First-principles data

| Crystal | Space group | Theory | Elastic-constant Debye temperature TD [K] |
|---|---|---|---|
| In4P3Sb | Amm2 | PET-MAD-S 1.6 (machine-learned potential) | 248.9 |
| ordered Cs0.5K0.5AgTe | P-3m1 | PBEsol | 175.6 |
| ordered Sc0.4In0.2Al0.4N | R3m | HSE06 | 805.9 |
| Zr3Ga | Pmmn | PBEsol | 275.4 |